Relaxed structures from a DFT study of interstitial H near the interface of Al2O3 on As-terminated GaAs(001)

They can include metastable forms and reference structures, such as a clean host or a free molecule. Learned potentials proposed many of the starting structures, and made any amorphous part.

A periodic cell (Al56As56Ga48H5O78, net moment 1 μB), relaxed in r2SCAN:
243
Lattice="11.3358 0 0 0 11.3358 0 -0.0883 -0.3394 31.3893" pbc="T T T"
As 10.007 3.905 0.166
As 0.845 0.345 0.299
As 3.599 3.503 0.259
As 1.113 6.519 0.265
As 7.597 7.366 0.288
H -0.001 5.37 0.409
As 10.246 9.975 0.47
As 4.833 10.162 0.673
As 6.544 0.577 0.914
Ga 8.523 5.407 1.547
Ga 11.264 2.425 1.653
Ga 5.342 2.649 1.737
Ga 2.696 5.261 1.685
Ga -0.004 8.091 1.766
Ga 5.883 8.226 1.831
Ga 2.744 11.009 1.839
Ga 8.559 10.903 2.036
As 7.042 3.959 2.994
As 4.241 6.748 3.013
As 1.335 3.84 3.174
As 9.868 6.718 3.18
As 1.431 9.478 3.215
As 4.104 1.146 3.278
As 9.908 1.144 3.256
As 7.133 9.534 3.444
Ga 5.636 5.344 4.49
Ga 8.415 2.576 4.567
Ga 11.279 5.282 4.582
Ga 2.867 8.078 4.591
Ga 0.006 10.969 4.606
Ga 2.726 2.532 4.699
Ga 8.534 8.067 4.743
Ga 5.598 11.034 4.655
As 7.049 1.122 6.013
As 9.85 3.919 6.032
As 4.233 3.955 5.996
As 1.407 6.688 5.993
As 7.021 6.681 6.046
As 4.208 9.557 6.028
As 1.364 1.05 6.072
As 9.94 9.568 6.054
Ga 5.628 2.528 7.432
Ga 0.02 8.13 7.435
Ga 5.635 8.155 7.448
Ga 8.479 11.003 7.43
Ga 11.265 2.474 7.454
Ga 2.814 5.322 7.459
Ga 8.448 5.304 7.481
Ga 2.801 10.971 7.475
As 4.234 1.086 8.846
As 9.899 6.741 8.841
As 7.064 9.577 8.846
As 9.872 1.065 8.884
As 1.378 3.888 8.851
As 7.037 3.896 8.89
As 4.219 6.754 8.875
As 1.395 9.539 8.878
Ga 2.806 2.483 10.282
Ga 8.455 2.482 10.307
Ga 5.642 5.347 10.291
Ga 11.292 5.31 10.27
Ga 2.808 8.151 10.32
Ga 8.486 8.152 10.272
Ga 11.294 10.947 10.281
Ga 5.664 11.019 10.272
As 1.389 1.03 11.659
As 7.081 1.06 11.74
As 4.225 3.936 11.686
As 9.839 3.942 11.7
As 1.379 6.7 11.702
As 7.085 6.739 11.712
As 4.241 9.608 11.676
As 9.865 9.553 11.721
Ga 11.251 2.443 13.001
Ga 5.683 2.562 13.093
Ga 11.259 8.08 13.106
Ga 5.687 8.218 13.069
Ga 2.833 11.004 13.128
Ga 2.8 5.308 13.153
Ga 8.447 5.33 13.23
Ga 8.488 10.972 13.205
As 1.354 3.766 14.421
As 1.382 9.491 14.445
As 9.952 1.084 14.529
As 4.257 1.186 14.472
As 4.293 6.811 14.482
As 7.035 9.538 14.612
As 7.033 3.888 14.666
As 9.901 6.726 14.658
Ga 11.227 5.035 15.897
Ga 2.835 8.178 15.907
Ga 0.115 10.971 15.897
Ga 5.657 11.134 15.902
Ga 2.794 2.493 15.979
Ga 5.488 5.31 16.014
Ga 8.533 2.428 16.068
Ga 8.537 8.222 16.127
As 1.916 6.074 16.99
As 9.588 10.14 17.148
As 3.706 10.197 17.156
As 1.855 0.613 17.386
As 3.694 4.347 17.424
As 7.037 1.032 17.533
As 10.13 3.58 17.488
As 7.053 6.673 17.498
H 5.942 2.121 17.696
H 1.446 6.332 18.402
Al 8.711 5.199 18.593
Al 10.058 9.843 19.423
Al 4.248 10.26 19.514
O 9.766 6.094 19.681
Al 6.402 7.385 19.718
O 10.924 8.325 19.95
O 5.072 8.724 20.019
O 5.32 0.291 20.096
O 8.416 10.147 20.108
O 8.197 4.337 20.159
O 2.239 7.482 20.236
O 2.582 10.311 20.186
Al 7.273 0.138 20.294
O 2.731 1.983 20.285
O 5.489 3.239 20.437
Al 1.205 9.068 20.414
O 0.077 10.651 20.423
Al 1.485 0.566 20.451
O 5.14 6.253 20.464
O 8.266 1.606 20.567
Al 4.448 1.788 20.6
O 0.266 1.963 20.634
O 0.375 4.637 20.646
Al 3.943 7.544 20.71
O 7.784 7.743 20.739
Al 7.259 3.071 20.834
O 2.856 4.686 20.835
Al 1.562 5.919 20.841
Al 9.904 4.748 20.93
Al 9.62 7.41 20.902
Al 1.545 3.27 20.963
Al 4.607 4.692 21.15
Al 9.989 1.653 21.31
Al 7.901 9.246 21.809
O 9.698 3.265 22.085
O 9.626 8.903 22.118
O 7.222 10.924 22.114
O 9.765 6.051 22.166
O 1.084 9.056 22.196
O 1.775 0.617 22.315
O 4.399 1.702 22.369
O 3.762 7.735 22.441
Al 10.948 10.107 22.424
O 10.157 0.388 22.515
O 7.026 2.911 22.611
O 1.354 6.395 22.558
O 1.482 3.455 22.908
O 4.869 4.516 22.862
O 4.183 10.271 22.9
Al 3.406 0.397 23.07
Al 2.095 7.95 23.095
O 6.699 8.503 23.054
Al 4.97 8.829 23.202
Al 5.468 2.595 23.455
Al 8.583 3.062 23.452
Al 1.326 1.811 23.588
Al 1.341 5.068 23.737
Al 7.506 0.195 23.766
Al 9.583 5.936 23.896
O 8.62 1.529 24.238
O 11.209 10.304 24.228
O 5.994 0.883 24.381
O 8.558 4.51 24.409
O 8.788 7.41 24.386
Al 10.034 0.384 24.538
O 2.72 1.175 24.525
O 11.265 1.807 24.608
Al 4.667 5.046 24.596
O 2.812 5.6 24.598
O 8.662 10.392 24.563
O 11.133 5.398 24.673
Al 6.832 7.628 24.674
O 2.133 8.585 24.753
O 5.009 8.204 24.852
O 5.025 3.306 24.965
O 6.343 5.92 24.968
Al 9.122 8.865 25.376
Al 0.8 9.579 25.501
Al 3.685 8.863 25.836
Al 7.569 4.961 25.876
O 4.088 10.578 25.89
Al 5.515 0.279 25.984
O 7.536 8.493 26.138
Al 2.76 0.605 26.225
O 10.725 8.729 26.347
Al 11.224 2.01 26.381
Al 2.783 5.957 26.393
O 10.226 0.525 26.493
O 4.239 5.031 26.48
Al 10.806 5.187 26.52
O 9.011 5.792 26.602
O 1.672 10.588 26.567
Al 4.832 3.38 26.74
O 4.439 1.484 26.832
O 1.613 1.984 26.845
O 6.848 -0.163 26.943
O 10.497 3.503 26.945
O 1.191 5.526 26.941
O 6.646 3.867 26.966
O 3.194 7.601 26.98
H 5.208 8.905 27.451
Al 6.74 8.503 27.683
Al 10.267 0.212 28.248
Al 11.097 8.539 28.166
O 7.16 6.856 28.334
O 3.987 3.179 28.423
Al 8.878 6.19 28.383
O 10.601 5.593 28.523
Al 6.937 0.13 28.645
Al 1.471 2.273 28.613
Al 4.453 1.442 28.731
O 11.015 1.75 28.724
Al 6.925 3.657 28.732
O 1.114 7.565 28.699
O 0.103 10.231 28.705
Al 1.087 5.682 28.848
Al 2.992 7.648 28.792
O 9.47 8.081 28.757
O 6.423 1.949 28.927
Al 10.378 3.694 28.884
O 8.536 4.342 28.919
O 8.759 -0.266 29.033
O 2.598 0.922 29.024
O 5.141 -0.143 29.1
O 0.946 3.861 29.142
O 2.927 5.804 29.058
O 6.944 9.435 29.223
O 2.99 9.431 29.264
Al 1.752 10.693 29.4
O 5.739 4.84 29.504
O 4.74 7.68 29.527
Al 3.984 4.464 29.644
Al 4.819 9.525 29.641
Al 6.118 6.558 29.766
Al 8.677 9.349 29.816
H 6.866 0.43 30.861

A periodic cell (Al56As56Ga48H5O78, charge -1), relaxed in r2SCAN:
243
Lattice="11.3358 0 0 0 11.3358 0 -0.0883 -0.3394 31.3893" pbc="T T T"
As 3.653 3.497 0.239
As 7.626 7.366 0.223
As 0.877 0.345 0.282
As 1.143 6.522 0.264
H 0.074 5.474 0.517
As 10.288 9.974 0.483
As 4.848 10.157 0.697
As 6.573 0.575 0.923
Ga 8.614 5.315 1.349
Ga 11.166 2.453 1.493
Ga 5.395 2.66 1.734
Ga 2.724 5.253 1.667
Ga 0.037 8.1 1.768
Ga 5.928 8.212 1.801
Ga 2.76 11.019 1.832
Ga 8.598 10.91 2.041
As 7.088 3.989 2.962
As 4.276 6.739 2.995
As 1.305 3.817 3.089
As 9.871 6.679 3.098
As 9.952 1.158 3.237
As 1.457 9.489 3.22
As 4.125 1.156 3.262
As 7.16 9.526 3.427
Ga 8.433 2.576 4.526
Ga 5.665 5.33 4.465
Ga 11.293 5.276 4.518
Ga 2.709 2.539 4.644
Ga 2.895 8.072 4.569
Ga 0.017 10.975 4.594
Ga 5.615 11.03 4.632
Ga 8.561 8.031 4.69
As 7.068 1.122 5.989
As 9.87 3.92 6.004
As 4.23 3.95 5.963
As 1.417 6.678 5.961
As 7.041 6.676 6.029
As 9.951 9.547 6.024
As 4.229 9.554 6.017
As 1.381 1.053 6.059
Ga 5.632 2.524 7.398
Ga 11.277 2.477 7.429
Ga 2.824 5.319 7.431
Ga 0.036 8.121 7.406
Ga 5.658 8.151 7.429
Ga 8.492 10.992 7.398
Ga 8.468 5.298 7.456
Ga 2.817 10.971 7.455
As 4.248 1.085 8.835
As 1.389 3.888 8.838
As 9.914 6.738 8.828
As 7.08 9.575 8.836
As 9.884 1.059 8.862
As 7.045 3.892 8.867
As 4.231 6.75 8.857
As 1.406 9.536 8.861
Ga 2.816 2.482 10.268
Ga 8.463 2.476 10.284
Ga 5.652 5.343 10.274
Ga 11.304 5.307 10.258
Ga 2.82 8.148 10.301
Ga 8.5 8.149 10.258
Ga 11.303 10.944 10.263
Ga 5.676 11.017 10.259
As 1.397 1.028 11.652
As 7.091 1.059 11.732
As 4.233 3.935 11.681
As 9.847 3.937 11.687
As 1.389 6.701 11.695
As 7.095 6.736 11.703
As 4.25 9.605 11.667
As 9.876 9.552 11.716
Ga 11.256 2.44 12.995
Ga 5.692 2.559 13.086
Ga 2.805 5.307 13.149
Ga 11.271 8.079 13.102
Ga 5.697 8.216 13.062
Ga 2.84 11 13.12
Ga 8.456 5.326 13.22
Ga 8.496 10.97 13.201
As 1.352 3.767 14.422
As 9.956 1.082 14.533
As 4.265 1.182 14.468
As 4.3 6.813 14.481
As 1.389 9.494 14.45
As 7.041 9.538 14.614
As 7.04 3.886 14.663
As 9.909 6.724 14.656
Ga 11.226 5.033 15.91
Ga 2.842 8.178 15.911
Ga 0.12 10.973 15.907
Ga 5.659 11.133 15.909
Ga 2.8 2.492 15.97
Ga 5.496 5.31 16.013
Ga 8.534 2.426 16.073
Ga 8.545 8.218 16.127
As 1.926 6.069 16.993
As 9.597 10.132 17.162
As 3.703 10.206 17.175
As 1.859 0.626 17.393
As 3.703 4.339 17.42
As 7.036 1.032 17.544
As 10.116 3.584 17.505
As 7.058 6.675 17.5
H 5.944 2.123 17.707
H 1.474 6.333 18.407
Al 8.687 5.187 18.63
Al 10.043 9.84 19.446
Al 4.234 10.294 19.538
O 9.751 6.079 19.709
Al 6.377 7.406 19.705
O 10.901 8.321 19.971
O 5.063 8.761 20.031
O 5.311 0.318 20.135
O 8.396 10.155 20.119
O 8.171 4.332 20.208
O 2.57 10.317 20.227
Al 7.257 0.148 20.316
O 2.206 7.479 20.252
O 2.725 1.968 20.369
O 5.089 6.285 20.383
Al 1.181 9.063 20.445
O 0.065 10.648 20.442
Al 1.465 0.564 20.508
O 5.465 3.264 20.521
O 8.236 1.615 20.612
Al 4.443 1.807 20.687
O 0.248 1.961 20.666
O 0.356 4.63 20.695
Al 3.918 7.576 20.706
O 7.767 7.741 20.733
O 2.833 4.672 20.846
Al 7.229 3.081 20.919
Al 1.551 5.911 20.883
Al 9.605 7.399 20.926
Al 1.531 3.267 21.02
Al 9.887 4.74 20.968
Al 4.589 4.758 21.181
Al 9.971 1.648 21.345
Al 7.882 9.233 21.809
O 9.666 3.253 22.123
O 9.607 8.904 22.129
O 7.216 10.916 22.14
O 9.755 6.043 22.194
O 1.061 9.046 22.226
O 1.728 0.612 22.375
O 3.733 7.781 22.432
O 10.139 0.384 22.546
O 4.418 1.657 22.457
Al 10.928 10.103 22.468
O 1.347 6.386 22.597
O 6.99 2.855 22.7
O 4.85 4.879 22.851
O 1.468 3.44 22.956
O 4.207 10.283 22.959
Al 3.35 0.363 23.1
Al 2.083 7.946 23.132
O 6.697 8.494 23.06
Al 4.966 8.815 23.217
Al 8.576 3.035 23.509
Al 5.565 2.285 23.627
Al 1.309 1.812 23.68
Al 7.577 0.118 23.791
Al 1.341 5.061 23.79
Al 9.591 5.905 23.931
O 8.619 1.497 24.284
O 11.224 10.305 24.259
O 8.56 4.488 24.442
O 8.807 7.392 24.375
O 6.07 0.745 24.514
Al 10.056 0.379 24.631
O 2.73 1.154 24.564
Al 4.686 5.065 24.582
O 8.707 10.355 24.593
O -0.07 1.794 24.725
O 11.127 5.36 24.71
O 2.785 5.604 24.653
Al 6.848 7.604 24.681
O 2.14 8.604 24.784
O 5.03 3.29 24.907
O 5.018 8.186 24.862
O 6.369 5.916 25.014
Al 9.154 8.817 25.387
Al 0.808 9.588 25.544
Al 7.583 4.963 25.911
Al 3.7 8.804 25.866
O 4.046 10.53 25.962
Al 5.52 0.129 26.104
O 7.55 8.492 26.102
Al 2.756 0.623 26.276
O 10.745 8.694 26.364
O 10.174 0.467 26.524
O 4.265 4.99 26.464
Al 2.787 5.892 26.451
Al 11.22 1.962 26.556
Al 10.795 5.143 26.574
O 9.028 5.812 26.6
O 1.612 10.656 26.608
Al 4.865 3.348 26.714
O 4.514 1.445 26.842
O 1.676 2.058 26.841
O 6.667 3.819 26.953
O 1.183 5.469 26.978
O 3.19 7.554 26.995
O 10.447 3.477 27.058
O 6.789 10.851 27.1
H 5.156 8.877 27.505
Al 6.754 8.756 27.633
Al 11.099 8.483 28.194
Al 10.278 0.113 28.273
O 7.139 6.996 28.267
O 4.025 3.168 28.409
Al 8.838 6.27 28.369
O 11.169 1.584 28.606
Al 1.508 2.287 28.625
O 10.59 5.635 28.553
Al 6.931 3.663 28.741
O 1.13 7.533 28.714
O 0.108 10.149 28.73
Al 6.946 0.086 28.785
Al 4.471 1.442 28.757
Al 2.99 7.633 28.807
O 9.461 8.079 28.773
O 6.462 1.924 28.901
O 8.469 4.489 28.91
Al 1.087 5.659 28.882
O 2.636 0.918 28.997
Al 10.31 3.812 29.02
O 2.935 5.768 29.023
O 8.77 11.013 29.076
O 5.132 -0.136 29.168
O 0.909 3.843 29.193
O 2.982 9.431 29.25
O 6.911 9.45 29.329
Al 1.75 10.698 29.367
O 5.749 4.878 29.454
Al 4.016 4.465 29.626
O 4.695 7.672 29.572
Al 6.128 6.61 29.682
Al 4.798 9.514 29.675
Al 8.654 9.279 29.902
H 6.912 0.45 30.874
As 9.475 3.124 31.361

A periodic cell (Al56As56Ga48H5O78, charge +1), relaxed in r2SCAN:
243
Lattice="11.3358 0 0 0 11.3358 0 -0.0883 -0.3394 31.3893" pbc="T T T"
As 10.11 4.007 0.213
As 0.853 0.347 0.306
As 3.596 3.503 0.272
As 1.126 6.526 0.3
As 7.603 7.371 0.299
H 11.282 5.244 0.384
As 10.253 9.978 0.479
As 4.838 10.162 0.672
As 6.547 0.579 0.918
Ga 8.522 5.431 1.573
Ga 11.298 2.422 1.665
Ga 5.345 2.647 1.74
Ga 2.711 5.263 1.7
Ga 0 8.099 1.779
Ga 5.889 8.235 1.835
Ga 2.755 11.01 1.841
Ga 8.563 10.908 2.041
As 7.049 3.959 2.997
As 4.248 6.76 3.027
As 1.347 3.844 3.197
As 9.875 6.727 3.205
As 1.441 9.485 3.227
As 4.112 1.147 3.286
As 9.911 1.156 3.26
As 7.139 9.54 3.451
Ga 5.646 5.35 4.494
Ga 8.421 2.586 4.574
Ga 11.287 5.285 4.598
Ga 2.871 8.081 4.602
Ga 0.011 10.98 4.608
Ga 2.743 2.533 4.712
Ga 5.605 11.038 4.661
Ga 8.541 8.084 4.758
As 7.059 1.125 6.018
As 9.856 3.921 6.041
As 4.249 3.961 6.002
As 1.416 6.691 6.003
As 4.215 9.561 6.035
As 1.372 1.054 6.078
As 7.03 6.686 6.051
As 9.951 9.58 6.064
Ga 5.638 2.532 7.437
Ga 0.027 8.135 7.44
Ga 8.486 11.011 7.435
Ga 11.272 2.477 7.458
Ga 2.824 5.325 7.464
Ga 8.454 5.309 7.486
Ga 5.642 8.159 7.451
Ga 2.806 10.975 7.478
As 4.245 1.087 8.846
As 9.908 6.743 8.845
As 7.073 9.579 8.846
As 9.883 1.067 8.888
As 1.39 3.889 8.852
As 7.048 3.897 8.893
As 4.229 6.754 8.876
As 1.405 9.541 8.881
Ga 2.816 2.486 10.282
Ga 8.464 2.482 10.308
Ga 5.65 5.348 10.293
Ga 11.3 5.31 10.272
Ga 2.817 8.154 10.319
Ga 8.491 8.153 10.269
Ga 11.303 10.95 10.28
Ga 5.673 11.021 10.271
As 1.405 1.026 11.656
As 7.09 1.059 11.738
As 4.237 3.933 11.684
As 9.852 3.936 11.701
As 1.393 6.699 11.7
As 7.096 6.735 11.708
As 4.256 9.604 11.673
As 9.875 9.552 11.715
Ga 11.269 2.44 13
Ga 5.695 2.561 13.093
Ga 11.264 8.083 13.098
Ga 5.696 8.209 13.064
Ga 2.85 11.005 13.123
Ga 2.811 5.308 13.152
Ga 8.452 5.324 13.225
Ga 8.497 10.967 13.197
As 1.365 3.766 14.418
As 1.401 9.485 14.429
As 9.953 1.081 14.525
As 4.267 1.188 14.467
As 4.304 6.809 14.48
As 9.913 6.72 14.644
As 7.037 9.544 14.604
As 7.042 3.887 14.665
Ga 11.236 5.037 15.896
Ga 2.847 8.18 15.906
Ga 0.155 11 15.868
Ga 5.662 11.138 15.9
Ga 2.806 2.498 15.976
Ga 5.495 5.308 16.015
Ga 8.547 2.435 16.065
Ga 8.509 8.194 16.102
As 1.924 6.078 16.985
As 9.72 10.007 17.132
As 3.717 10.199 17.157
As 1.87 0.618 17.382
As 3.699 4.352 17.426
As 7.076 1.006 17.517
As 10.146 3.576 17.483
As 7.06 6.663 17.501
H 6.006 2.103 17.707
H 1.453 6.343 18.394
Al 8.726 5.191 18.596
Al 10.067 9.84 19.449
Al 4.26 10.255 19.52
O 9.777 6.087 19.684
Al 6.408 7.381 19.725
O 10.932 8.319 19.959
O 5.079 8.717 20.019
O 5.338 0.286 20.096
O 8.425 10.143 20.102
O 8.21 4.325 20.155
O 2.247 7.475 20.237
O 2.591 10.308 20.185
Al 7.282 0.126 20.319
O 2.742 1.973 20.287
O 5.498 3.232 20.438
Al 1.216 9.061 20.418
O 0.088 10.647 20.422
Al 1.496 0.559 20.468
O 5.149 6.246 20.466
O 8.272 1.596 20.571
Al 4.458 1.78 20.608
O 0.275 1.955 20.641
O 0.383 4.629 20.647
Al 3.95 7.536 20.715
O 7.792 7.738 20.742
Al 7.268 3.065 20.839
O 2.865 4.68 20.836
Al 1.57 5.912 20.845
Al 9.914 4.74 20.935
Al 9.629 7.4 20.907
Al 1.555 3.263 20.965
Al 4.616 4.685 21.154
Al 9.998 1.645 21.317
Al 7.907 9.23 21.824
O 9.705 3.257 22.088
O 9.634 8.895 22.122
O 7.234 10.909 22.123
O 9.769 6.043 22.169
O 1.094 9.051 22.199
O 1.787 0.608 22.323
O 4.408 1.694 22.375
O 3.768 7.726 22.446
Al 10.957 10.096 22.437
O 10.165 0.376 22.518
O 7.035 2.904 22.615
O 1.358 6.389 22.56
O 1.492 3.448 22.909
O 4.877 4.507 22.866
O 4.192 10.262 22.901
Al 3.418 0.388 23.081
Al 2.102 7.943 23.101
O 6.704 8.49 23.063
Al 4.975 8.818 23.211
Al 5.477 2.59 23.461
Al 8.59 3.054 23.457
Al 1.338 1.805 23.59
Al 1.348 5.062 23.737
Al 7.513 0.185 23.777
Al 9.588 5.929 23.899
O 8.629 1.52 24.241
O 11.218 10.296 24.238
O 6 0.875 24.386
O 8.565 4.502 24.415
O 8.795 7.403 24.394
Al 10.042 0.375 24.542
O 2.728 1.168 24.534
O -0.064 1.8 24.604
Al 4.675 5.038 24.599
O 2.819 5.597 24.596
O 8.671 10.382 24.572
O 11.14 5.392 24.674
Al 6.837 7.62 24.684
O 2.138 8.575 24.76
O 5.013 8.197 24.863
O 5.035 3.3 24.972
O 6.348 5.912 24.975
Al 9.129 8.856 25.387
Al 0.807 9.57 25.512
Al 3.687 8.859 25.844
Al 7.575 4.952 25.88
O 4.096 10.572 25.896
Al 5.522 0.274 25.989
O 7.542 8.483 26.149
Al 2.768 0.594 26.232
Al 11.233 2.006 26.371
Al 2.789 5.956 26.386
O 10.733 8.721 26.359
O 10.237 0.524 26.501
O 4.239 5.024 26.485
Al 10.812 5.183 26.516
O 9.016 5.781 26.611
O 1.686 10.572 26.581
Al 4.838 3.375 26.746
O 4.444 1.479 26.839
O 6.857 -0.168 26.947
O 1.613 1.969 26.856
O 10.511 3.497 26.945
O 1.198 5.525 26.942
O 6.651 3.864 26.976
O 3.199 7.594 26.99
H 5.215 8.903 27.473
Al 6.748 8.492 27.694
Al 11.104 8.534 28.177
Al 10.272 0.212 28.256
O 7.17 6.845 28.348
O 3.998 3.173 28.433
Al 8.887 6.181 28.39
O 10.609 5.584 28.529
Al 6.945 0.127 28.648
Al 1.47 2.264 28.622
Al 4.46 1.436 28.734
Al 6.932 3.649 28.739
O 1.119 7.555 28.719
O 0.108 10.228 28.714
O 11.007 1.754 28.751
Al 1.094 5.671 28.836
Al 3 7.639 28.802
O 9.478 8.073 28.77
O 6.433 1.942 28.937
Al 10.387 3.683 28.874
O 8.552 4.318 28.933
O 8.765 -0.27 29.041
O 2.603 0.918 29.034
O 5.149 -0.149 29.105
O 0.953 3.855 29.146
O 2.927 5.797 29.086
O 6.951 9.426 29.234
O 2.999 9.423 29.269
Al 1.763 10.685 29.395
O 5.749 4.831 29.52
O 4.747 7.669 29.539
Al 4.832 9.516 29.635
Al 3.992 4.457 29.653
Al 6.125 6.548 29.778
Al 8.685 9.346 29.821
H 6.867 0.435 30.865

A periodic cell (Al56As56Ga48H5O78, charge -1), relaxed in r2SCAN:
243
Lattice="11.3358 0 0 0 11.3358 0 -0.0883 -0.3394 31.3893" pbc="T T T"
As 3.65 3.502 0.232
As 7.624 7.365 0.215
As 0.875 0.344 0.272
As 1.149 6.526 0.252
H 0.081 5.476 0.502
As 10.287 9.976 0.479
As 4.846 10.154 0.687
As 6.571 0.575 0.919
Ga 8.613 5.321 1.34
Ga 11.168 2.455 1.48
Ga 5.397 2.664 1.722
Ga 2.728 5.257 1.66
Ga 0.04 8.105 1.757
Ga 5.93 8.217 1.793
Ga 2.765 11.02 1.82
Ga 8.599 10.915 2.036
As 7.091 3.993 2.952
As 4.281 6.744 2.987
As 1.308 3.821 3.079
As 9.877 6.683 3.087
As 9.957 1.163 3.228
As 1.462 9.493 3.21
As 4.128 1.161 3.251
As 7.164 9.529 3.42
Ga 8.44 2.583 4.514
Ga 5.672 5.335 4.455
Ga 11.3 5.283 4.507
Ga 2.716 2.547 4.632
Ga 2.902 8.079 4.558
Ga 0.025 10.982 4.581
Ga 5.622 11.037 4.621
Ga 8.57 8.038 4.679
As 1.426 6.684 5.95
As 1.39 1.06 6.047
As 7.076 1.129 5.977
As 9.879 3.927 5.993
As 4.239 3.956 5.953
As 7.05 6.682 6.018
As 4.237 9.561 6.005
As 9.961 9.555 6.014
Ga 5.644 2.532 7.386
Ga 11.289 2.485 7.416
Ga 2.835 5.328 7.419
Ga 8.48 5.306 7.444
Ga 0.048 8.13 7.394
Ga 5.669 8.16 7.415
Ga 2.828 10.98 7.442
Ga 8.503 11.002 7.385
As 4.261 1.094 8.822
As 9.897 1.068 8.849
As 1.402 3.897 8.825
As 9.927 6.746 8.816
As 4.243 6.759 8.844
As 1.419 9.545 8.848
As 7.093 9.585 8.823
As 7.059 3.901 8.855
Ga -0.017 5.318 10.244
Ga 8.516 8.161 10.243
Ga -0.017 10.956 10.249
Ga 5.692 11.027 10.245
Ga 2.831 2.493 10.253
Ga 8.479 2.488 10.271
Ga 5.669 5.354 10.259
Ga 2.835 8.159 10.287
As 1.414 1.039 11.638
As 7.109 1.07 11.718
As 4.253 3.945 11.664
As 9.864 3.948 11.676
As 1.406 6.711 11.68
As 7.112 6.748 11.688
As 4.268 9.616 11.654
As 9.893 9.563 11.7
Ga 11.277 2.453 12.982
Ga 5.717 8.229 13.048
Ga 5.712 2.572 13.07
Ga 2.828 5.32 13.129
Ga 11.287 8.092 13.085
Ga 2.859 11.014 13.105
Ga 8.475 5.341 13.206
Ga 8.516 10.984 13.184
As 1.381 3.781 14.404
As 1.409 9.504 14.431
As 9.977 1.095 14.517
As 4.286 1.196 14.452
As 4.321 6.824 14.465
As 7.061 3.901 14.649
As 9.926 6.741 14.643
As 7.062 9.554 14.599
Ga 11.257 5.052 15.883
Ga 2.864 8.192 15.89
Ga 0.147 10.988 15.887
Ga 5.683 11.15 15.892
Ga 2.819 2.5 15.957
Ga 5.518 5.324 15.998
Ga 8.558 2.442 16.055
Ga 8.566 8.243 16.116
As 1.949 6.089 16.982
As 3.728 10.214 17.151
As 9.628 10.15 17.152
As 1.884 0.634 17.374
As 3.724 4.357 17.409
As 7.058 1.051 17.527
As 10.155 3.6 17.475
As 7.076 6.691 17.494
H 5.963 2.142 17.68
H 1.496 6.355 18.397
Al 8.737 5.212 18.588
Al 10.067 9.849 19.438
Al 4.239 10.277 19.518
O 9.779 6.093 19.699
Al 6.394 7.41 19.706
O 10.923 8.327 19.965
O 5.066 8.745 20.026
O 5.322 0.301 20.102
O 8.208 4.332 20.138
O 8.417 10.141 20.102
O 2.577 10.314 20.202
Al 7.278 0.128 20.321
O 2.732 1.979 20.331
O 2.229 7.48 20.272
O 5.121 6.283 20.446
Al 1.198 9.07 20.443
Al 1.493 0.561 20.543
O 5.478 3.254 20.454
O 0.083 10.653 20.45
O 8.265 1.6 20.585
Al 4.448 1.783 20.619
O 0.269 1.958 20.676
O 0.37 4.633 20.697
Al 3.935 7.58 20.742
O 7.776 7.736 20.74
Al 7.271 3.073 20.815
O 2.837 4.683 20.844
Al 1.551 5.921 20.896
Al 9.618 7.407 20.919
Al 1.535 3.263 21.024
Al 9.9 4.744 20.951
Al 4.583 4.728 21.093
Al 9.99 1.648 21.345
Al 7.89 9.23 21.819
O 9.679 3.259 22.103
O 9.617 8.896 22.123
O 7.218 10.905 22.111
O 9.758 6.044 22.182
O 1.073 9.047 22.222
O 1.807 0.642 22.384
O 4.447 1.722 22.398
O 10.166 0.386 22.538
O 3.762 7.74 22.476
Al 10.932 10.097 22.465
O 7.014 2.973 22.59
O 1.366 6.389 22.615
O 4.821 4.592 22.837
O 4.131 10.268 22.874
O 1.485 3.445 22.966
Al 2.093 7.963 23.14
O 6.682 8.497 23.057
Al 3.46 0.433 23.152
Al 4.963 8.863 23.233
Al 5.387 2.899 23.288
Al 8.556 3.042 23.47
Al 1.322 1.802 23.687
Al 7.478 0.115 23.801
Al 1.338 5.062 23.806
Al 9.579 5.908 23.919
O 8.565 1.496 24.223
O 11.201 10.293 24.25
O 8.537 4.492 24.419
O 8.782 7.391 24.364
O 5.98 0.526 24.524
Al 10.013 0.38 24.589
O 2.75 1.189 24.589
O 8.684 10.355 24.556
O 11.251 1.784 24.706
Al 4.647 5.077 24.662
O 11.114 5.362 24.703
O 2.811 5.591 24.666
Al 6.834 7.621 24.68
O 2.121 8.601 24.798
O 5.065 3.301 24.918
O 5.011 8.225 24.877
O 6.324 5.915 24.967
Al 9.134 8.832 25.368
Al 0.779 9.597 25.543
Al 7.56 4.957 25.89
Al 3.668 8.795 25.879
O 3.983 10.509 26.039
Al 5.498 0.075 26.111
O 7.538 8.49 26.101
Al 2.739 0.628 26.295
O 10.72 8.693 26.358
O 10.127 0.471 26.502
Al 11.194 1.951 26.538
O 4.258 4.961 26.496
Al 2.781 5.867 26.51
Al 10.767 5.137 26.568
O 8.996 5.807 26.584
O 1.544 10.696 26.599
Al 4.88 3.304 26.718
O 1.651 2.076 26.834
O 4.513 1.427 26.855
O 10.419 3.47 27.045
O 6.663 3.826 26.953
O 1.159 5.454 26.961
O 3.187 7.537 27.003
O 6.751 10.787 27.155
Al 6.746 8.814 27.632
H 5.134 8.871 27.579
Al 10.251 0.101 28.25
Al 11.077 8.476 28.188
O 7.117 7.014 28.259
O 4.03 3.157 28.412
Al 8.809 6.278 28.355
O 10.568 5.637 28.527
O 11.143 1.57 28.589
Al 1.472 2.28 28.615
Al 6.922 3.663 28.741
O 1.112 7.524 28.702
O 0.085 10.141 28.723
Al 6.929 0.086 28.819
Al 4.449 1.43 28.757
Al 2.97 7.628 28.814
O 9.443 8.074 28.774
O 6.468 1.922 28.897
O 8.454 4.498 28.91
Al 1.06 5.651 28.871
O 2.61 0.914 28.976
Al 10.281 3.814 29.008
O 2.915 5.748 28.973
O 8.755 10.998 29.076
O 5.114 -0.13 29.203
O 0.878 3.838 29.185
O 2.965 9.427 29.24
O 5.74 4.882 29.449
O 6.889 9.441 29.369
Al 1.728 10.693 29.353
Al 4.01 4.463 29.612
O 4.659 7.649 29.601
Al 6.114 6.617 29.674
Al 4.792 9.5 29.659
Al 8.638 9.267 29.914
H 6.93 0.458 30.876
As 9.47 3.127 31.356
